Simulation summary

Mg₅HgS₆ (P3m1, trigonal)
functional: PET-OMat-S (machine-learned potential)
lowest optical phonon frequency at Γ (imaginary shown as negative): 28.92 1/cm